DFT results

Q: What does PET-MAD-S 1.6 (machine-learned potential) give for In₃Al₃P₅N (P3m1)?
A: The E_form is -0.49 eV atom⁻¹.

Task: estimate the r2SCAN+rVV10 result for CuNi₂AuN (P4/mmm).
Answer: volume per atom 11.1 Å^3/atom

Q: What does HSEsol give for BaHfAs₂O₈ (C2/m) (at 8 GPa)?
A: The calculated energy band gap is 5.89 eV.

Task: estimate the PBEsol result for Mg₂AuCu₃ (R3̄m).
Answer: average DOS within approximately ±0.2 eV of the Fermi level 0.437 states/eV per atom, shear modulus (VRH average) 42.21 GPa, aggregate Young's modulus Y (VRH) 112.2 GPa, second-order elastic constant C11 167.7 GPa, second-order elastic constant C12 78.30 GPa and second-order elastic constant C13 76.71 GPa

Q: What does HSE06 give for AlIn₂Se₂O₂ (C2/m) (remark: without LO-TO splitting)?
A: The highest phonon wavenumber at q = 0 (without LO–TO splitting) is 616 cm^-1.

Q: What does r2SCAN+D3(BJ) give for BiSb₃S₄Te₂ (Pm)?
A: The K0 is 27 GPa.

Task: estimate the PBEsol result for Li₂MgI₄ (Cmmm).
Answer: volume per atom 29.4 Å^3/atom

Q: What does AM05+SOC give for ScTiFe₄ (F4̄3m) (remark: doubtful)?
A: The average DOS within approximately ±0.2 eV of the Fermi level is 0.757 states/eV per atom, the max. atomic spin moment ms is 1.920 Bohr magnetons and the magnitude of the largest atomic orbital magnetic moment is 0.040 Bohr magnetons.

Q: What does r2SCAN give for KRb3Pt2H4 (P-4m2) (-2.4% uniaxial strain along [100])?
A: The wavenumber of the lowest-lying optical phonon at the Brillouin zone centre (negative if imaginary) is 34.66 cm^-1, the ε∞ (isotropic average) is 3.231 and the static refractive index n(0) averaged over directions is 1.798.

Q: What does MS-B86bl give for SrCdO₂ (P4/mmm) (remark: doubtful: the gap is so narrow that the bands may be crossed or inverted)?
A: The calculated energy band gap is 0.10 eV.

Q: What does PET-OMAD-S (machine-learned potential) give for MgZn2SeTe2 (P3m1) (+3.6% uniaxial strain along [0001], other dimensions held)?
A: The E_strain is 9.434 meV atom⁻¹ and the σ (uniaxial, tension positive) is 2.979 GPa.

Q: What does PET-OMAD-S (machine-learned potential) give for Ga₂Al₂N₃As (Cmm2)?
A: The K0 is 140 GPa.

Q: What does PBE0-1/3 give for In2O3 (Pbcn)?
A: The calculated min. direct gap is 4.107 eV.
Experimentally, In2O3 (cubic, Ia-3) has a band gap of 2.8 eV (direct).

Q: What does LDA give for GaAl₄Sb₂N₃ (C2) (remark: doubtful: it includes the strain energy of another functional's geometry)?
A: The E_form is -0.62 eV atom⁻¹.

Q: What does r2SCAN give for La₂IrTe (R3̄m)?
A: The volume per atom is 30.3 Å^3/atom.

Task: estimate the SOGGA result for TiPtNi2 (P4/mmm).
Answer: K0 239 GPa

Task: estimate the PBEsol result for AgLaSn (P6₃/mmc) (keeping the MgLaSn lattice).
Answer: calculated energy band gap 0.00 eV

Task: estimate the PBEsol result for Cd2ZnF6 (P-3m1) (remark: doubtful).
Answer: directional harmonic mean hole mass ⟨1/mh*⟩⁻¹ 2.127 m₀

Task: estimate the PBEsol result for MoGaAs (P4/nmm).
Answer: average DOS within approximately ±0.2 eV of the Fermi level 0.169 states/eV per atom, shear modulus (VRH average) 114.9 GPa, aggregate Young's modulus Y (VRH) 282.2 GPa, second-order elastic constant C11 299.1 GPa, second-order elastic constant C12 118.4 GPa and second-order elastic constant C13 88.29 GPa

Task: estimate the PBEsol result for FrYSe₂ (R3̄m) (+1.6% axial strain along [112̄0] at fixed cross-section).
Answer: E_strain 1.687 meV atom⁻¹ and σ (uniaxial, tension positive) 1.041 GPa

Q: What does rVV10 give for rubidium hexachlorozirconate (Rb₂ZrCl₆) (R3̄) (under biaxial strain of +1.2% in the (112̄0) plane)?
A: The calculated min. direct gap is 3.385 eV.

Q: What does r2SCAN give for InGaN₂ (I4̄2d) (under biaxial strain of +0.5% in the (001) plane)?
A: The (001) out-of-plane strain is -0.634 %.

Task: estimate the PBEsol+SOC result for BaMnP (P4/nmm).
Answer: average DOS within approximately ±0.2 eV of the Fermi level 0.674 states/eV per atom, max. atomic spin moment ms 1.554 Bohr magnetons and magnitude of the largest atomic orbital magnetic moment 0.025 Bohr magnetons

Q: What does PBEsol give for Mg₂Si₂PSbAs₂ (C2) (under biaxial strain of -1.5% in the (001) plane) (remark: doubtful)?
A: The εs is 13.3.